Simulation summary

When the reaction O-H* + HfCl4 → O-HfCl3* + HCl at a full inhibitor layer of acetic acid (bound by AcOH + OH* → C2H3O2* + H2O; 5.6 per nm²), less one molecule per cell, on Cu2O(100) with 5.6 bridging OH per 100 Å² (model for the native oxide on copper) (1.43 nm² cell) is calculated with optB88-vdW//r2SCAN+rVV10 (remark: not checked against measurements; an unconfirmed saddle), the ΔE‡ relative to the separated reactants is -0.30 eV, the activation barrier from the adsorbed state is 1.31 eV and the TS energy on the inhibited surface relative to that on the uninhibited surface, each at its best site is 0.38 eV.
We ran optB88-vdW//r2SCAN+rVV10 on the reaction O-H* + HfCp(NMe2)3 → O-Hf(C5H5)(NMe2)2* + HNMe2 (HfCp(NMe2)3 = (cyclopentadienyl)tris(dimethylamido)hafnium) at a full inhibitor layer of trimethoxy(propyl)silane (bound by Si(nPr)(OMe)3 + H* → SiC5H13O2* + CH4O; 2.8 per nm²), less one molecule per cell, on non-crystalline SiO2 with 4.1 surface OH groups per square nanometer (1.45 nm² cell) (remark: not checked against measurements; from a constrained structure, not a true saddle; one patch of a glass that a learned potential made; the slab has a lower form; the top may be a constrained point on the way into the layer) and found that its ΔE‡ relative to the separated reactants is -0.17 eV and its TS energy on the inhibited surface relative to that on the uninhibited surface, each at its best site is 1.74 eV.
When the reaction HfCp(NMe2)3 → C11H22HfN3* + H* (by C-H scission; HfCp(NMe2)3 = (cyclopentadienyl)tris(dimethylamido)hafnium) at a full inhibitor layer of butylphosphonic acid (bound by BuPO3H2 → PC4H10O3* + ½ H2; 5.7 per nm²) on bare Ru(0001) (1.57 nm² cell) is calculated with optB88-vdW//r2SCAN+rVV10 (remark: not checked against measurements; a surface atom is drawn up, over an unknown barrier; from a constrained structure, not a true saddle; the reference layer relaxed to a lower form), the ΔE‡ relative to the separated reactants is 7.50 eV, the activation barrier from the adsorbed state is 8.37 eV and the TS energy on the inhibited surface relative to that on the uninhibited surface, each at its best site is 9.67 eV.
When the reaction Ru(C6H6)(chd) → Ru(C6H6)* + chd (Ru(C6H6)(chd) = (benzene)(1,3-cyclohexadiene)ruthenium) at a full inhibitor layer of acetic acid (bound by AcOH + NH2* → C2H3O2* + NH3; 4.3 per nm²), less one molecule per cell, on a-Si3N4 with an areal density of 4.3 per nm² for NH2 and 4.3 per nm² for NH (1.16 nm² cell) is calculated with rev-vdW-DF2//r2SCAN+rVV10 (remark: not checked against measurements; from a constrained structure, not a true saddle; its edge-sharing tetrahedra may be unusually reactive; one patch of a glass that a learned potential made; the constraint may raise the top; the slab has a lower form), the ΔE‡ relative to the separated reactants is 2.77 eV, the activation barrier from the adsorbed state is 3.49 eV and the TS energy on the inhibited surface relative to that on the uninhibited surface, each at its best site is 0.96 eV.
When the reaction [C2H3O2]* + HfCp2Me2 → Me* + [C2H3O2]Hf(C5H5)2Me* (HfCp2Me2 = bis(cyclopentadienyl)dimethylhafnium) at a full inhibitor layer of acetic acid (bound by AcOH + OH* → C2H3O2* + H2O; 6.7 per nm²), less one molecule per cell, on amorphous HfO2 with 6.7 OH per nm² (1.19 nm² cell) is calculated with optB88-vdW//r2SCAN+rVV10 (remark: not checked against measurements; an unconfirmed saddle; one patch of a glass that a learned potential made), the ΔE‡ relative to the separated reactants is 0.58 eV and the activation barrier from the adsorbed state is 1.50 eV.
We ran rev-vdW-DF2//r2SCAN+rVV10 on the reaction HfCp(NMe2)3 → Hf(C5H5)(NMe2)2* + NMe2* (HfCp(NMe2)3 = (cyclopentadienyl)tris(dimethylamido)hafnium) at a full inhibitor layer of methanesulfonic acid (bound by MeSO3H → CH3SO3* + ½ H2; 6.1 per nm²) on clean tungsten (110) surface (1.48 nm² cell) (remark: not checked against measurements; a surface atom is drawn up, over an unknown barrier; from a constrained structure, not a true saddle; its electronic state is in doubt) and found that its ΔE‡ relative to the separated reactants is 7.51 eV, its activation barrier from the adsorbed state is 8.23 eV and its TS energy on the inhibited surface relative to that on the uninhibited surface, each at its best site is 9.89 eV.
When the reaction HfCp(NMe2)3 → Hf(C5H5)(NMe2)2* + NMe2* (HfCp(NMe2)3 = (cyclopentadienyl)tris(dimethylamido)hafnium) at a full inhibitor layer of diethyl sulfide (bound by Et2S → C4H9S* + ½ H2; 2.7 per nm²), less one molecule per cell, on clean copper (111) surface (1.48 nm² cell) is calculated with rev-vdW-DF2//r2SCAN+rVV10 (remark: not checked against measurements; an unconfirmed saddle; the inhibitors move aside, over an unknown barrier), the ΔE‡ relative to the separated reactants is 0.74 eV, the activation barrier from the adsorbed state is 1.54 eV and the TS energy on the inhibited surface relative to that on the uninhibited surface, each at its best site is 0.94 eV.
When the reaction MoOF4 → MoOF3* + F* at a full inhibitor layer of bis(dimethylamino)dimethylsilane (bound by SiMe2(NMe2)2 → SiC6H17N2* + ½ H2; 2.0 per nm²), less one molecule per cell, on bare Mo(110) (1.54 nm² cell) is calculated with rev-vdW-DF2//r2SCAN+rVV10 (remark: not checked against measurements), the ΔE‡ relative to the separated reactants is -3.81 eV, the activation barrier from the adsorbed state is 0.07 eV and the reaction energy from the separated reactants to the adsorbed products is -4.15 eV.
When the reaction [C2F3O2]* + Mo(CO)6 → [C2F3O2]Mo(CO)5* + CO at a full inhibitor layer of CF3COOH (bound by CF3COOH + OH* → C2O2F3* + H2O; 3.6 per nm²) on amorphous Al2O3 with 7.2 OH per nm² (1.11 nm² cell) is calculated with r2SCAN+rVV10 (remark: not checked against measurements; an unconfirmed saddle; one patch of a glass that a learned potential made; the slab has a lower form), the ΔE‡ relative to the separated reactants is 0.94 eV and the activation barrier from the adsorbed state is 1.57 eV.
We ran r2SCAN+rVV10 on the reaction [C4H9O3P]H* + MoO2Cl2 → [C4H9O3P]MoOCl2(OH)* at a full inhibitor layer of butylphosphonic acid (bound by BuPO3H2 → PC4H10O3* + ½ H2; 5.6 per nm²) on bare TiN(100) surface (1.78 nm² cell) (remark: not checked against measurements; a higher saddle may lie on the way) and found that its ΔE‡ relative to the separated reactants is 1.78 eV and its activation barrier from the adsorbed state is 2.30 eV.